First-principles data

## PH2* → PH* + H* on θ-CuAl2(101) (Al/Cu-terminated)
optB88-vdW//rev-vdW-DF2 results
remark: not checked against measurements
reaction energy (each species adsorbed separately): -0.19 eV

## clean TiN(111) surface with titanium termination, etch step SF6(g) → 6 F (each on 3 Ti) + S (on 3 Ti) (SF6 breaking its S-F bond), 0.93 nm² supercell
RPBE//r²SCAN+rVV10 results
remark: not checked against measurements; r2SCAN+rVV10's magnetism here may be an artefact
reaction energy (from the separated reactants to the product): -21.76 eV

## clean tantalum (110) surface, reaction Cl* + H* → HCl (ligand's removal by adsorbed hydrogen; following HCl → Cl* + H*), 1.23 nm² supercell
RPBE//r²SCAN+rVV10 results
remark: not checked against measurements
reaction energy (to the separated products): 2.87 eV

## reaction Ti(CH3)2Cp2* + H* → Ti(CH3)Cp2* + CH4* on Si/Ti-terminated C54-TiSi2(131) (axes a < b < c)
optB88-vdW//rev-vdW-DF2 results
remark: this method puts whole depositions too far uphill; an adsorbate's ring lies on the surface, and has nearly left its metal
reaction energy (each species adsorbed separately): -1.46 eV

## amorphous Ta2O5 with 4.7 OH per nm², reaction O-H* + O-HfCl3* → (O)2HfCl2* + HCl (later ligand exchange; following O-H* + HfCl4 → O-HfCl3* + HCl; the grafted Hf is bonded to two O and one OH of the surface), 1.27 nm² cell
rev-vdW-DF2//r²SCAN+rVV10 results
remark: not checked against measurements; may be largely strain; one patch of a glass that a learned potential made
reaction energy (to the separated products): 0.96 eV
reaction energy (to the adsorbed products, before desorption): 0.73 eV
desorption energy of the gaseous product: 0.23 eV

## (0001) surface of β-Si3N4 covered with NH2 (6.0 nm⁻²) and NH (6.0 nm⁻²), reaction N-Al(NH2)(OiPr)* + NH3 → N-Al(NH2)2* + iPrOH (co-reactant's ligand exchange; following N-H* + AlMe2(OiPr) → N-AlMe(OiPr)* + CH4 and then N-AlMe(OiPr)* + NH3 → N-Al(NH2)(OiPr)* + CH4; the grafted Al is bonded to one N and two NH2 of the surface), cell area 1.50 nm²
rev-vdW-DF2//r²SCAN+rVV10 results
remark: not checked against measurements
reaction energy (from the separated reactants to the separated products): 0.96 eV
reaction energy (from the separated reactants to the separated products, at the best site found): 0.77 eV
reaction energy (from the separated reactants to the adsorbed products, before desorption): 0.20 eV
desorption energy of the gaseous product: 0.76 eV

## Rh(chd)* + O* → Rh(cyclo[CH2CHCHCHCHCH])* + OH* on Rh(100), chd: 1,3-cyclohexadiene
r²SCAN+rVV10//rev-vdW-DF2 results
remark: this method puts whole depositions too far uphill; a bond is so stretched that an adsorbate may be little more than its pieces
reaction energy (each species adsorbed separately): -0.68 eV

## BSG (Si30B8O72, B:Si = 4:15), reaction B-O + HCl → B-Cl + H-O of one molecule with one B-O bond, mean of representative bonds, n = 3
rev-vdW-DF2 on r²SCAN+rVV10 geometries results
remark: the same calculation in r2SCAN+rVV10 missed its lab check on reaction energies; the glass is a bond-switching model; at some sites the attacked bond doesn't fully break
reaction energy (from the free gas and the empty glass, negative if favourable): 0.60 eV

## amorphous InGaZnO4, reaction Zn-O + HCl → Zn-Cl + H-O of one molecule with one Zn-O bond, at one 1.98 Å bond picked as typical, with the attacked Zn bonded to 4 O, and the leaving O to 3 Zn and 1 In at angles of 86°, 109° and 114° to the bond
r²SCAN on r²SCAN+rVV10 geometries results
remark: the same calculation in r2SCAN+rVV10 missed its lab check on reaction energies; a learned potential made the glass; other bonds change too; the search is unsure in glasses with a metal; the molecule falls apart with no barrier; the attacked bond doesn't fully break; includes a lasting rearrangement of the glass
reaction energy (from the free gas and the empty glass, negative if favourable): 1.05 eV

## F-covered bixbyite In2O3(111) with 10.1 F atoms per nm², etch step HBr(g) → Br (on 1 In) + H (on 1 O) (HBr splitting its H-Br bond, starting over In and O), 1.78 nm² supercell
ωB97M-V//r²SCAN+rVV10 results
remark: not checked against measurements; the surface has many forms, and lower ones may exist
reaction energy (from the separated reactants to the product): -1.03 eV

## dissociation of adsorbed HCHO into adsorbed CH2 and O on CH2CHCH2-precovered Ru(0001) (2.9 CH2CHCH2 per nm²), supercell area of 1.02 nm²
r²SCAN+rVV10//rev-vdW-DF2 results
remark: not checked against measurements
reaction energy (each species adsorbed separately): -1.08 eV

## reaction Hf(N(CH3)2)CpN* + H* → HfCpN* + HN(CH3)2* on Hf/N-terminated HfN(100)
r²SCAN+rVV10//rev-vdW-DF2 results
remark: this method puts whole depositions too far uphill
reaction energy (each species adsorbed separately): 1.63 eV

## (2×1)-reconstructed Si(100) surface with each dimer atom capped by a single H, etch step F2(g) → F (on the site's neighbour Si) + F (on the site's own Si), with the surface's Si-Si parted (the first reaction of F2 near the Si-Si dimer bond of (*Si)2(*SiH)SiH; doped with As; As in place of a subsurface Si, two bonds from the site), cell area 1.18 nm²
rev-vdW-DF2//r²SCAN+rVV10 results
remark: not checked against measurements; a state is metallic, and so sensitive to the k-mesh; for very heavy doping, and the dopant's effect is uncertain by about 0.1 eV
reaction energy (from the separated reactants to the product): -6.49 eV

## cleavage of AlH(CH3)2* into Al(CH3)2* and H* on the (110) face of Al/Ni-terminated NiAl predosed with 1.2 iPr-amd per square nanometre, 1.64 nm² cell, iPr-amd: N,N'-diisopropylacetamidinate
optB88-vdW//rev-vdW-DF2 results
remark: this method puts whole depositions too far uphill
reaction energy (each species adsorbed separately): -0.12 eV

## surface reaction SiH4_ad → SiH3_ad + H_ad on Si-terminated WSi2(112) (tetragonal phase) in the presence of 16.9 coadsorbed F per nm², supercell area of 1.24 nm²
RPBE//rev-vdW-DF2 results
remark: not checked against measurements; the surface itself rearranges; the layer rearranges into a lower form than its reference; the layer rearranges into a higher form than its reference, and a lower one may exist; the layer has a lower arrangement that the search missed; may include a further rebuilding of the surface
reaction energy (each species adsorbed separately): 0.84 eV

## step in which adsorbed cyclo[C(CH2)CHCCHCH] gives up H to the Al-terminated ZrAl3(110) surface of the D0_23 phase, leaving cyclo[C(CH2)CCCHCH]*
RPBE//rev-vdW-DF2 results
remark: not checked against measurements
reaction energy (each species adsorbed separately): -0.08 eV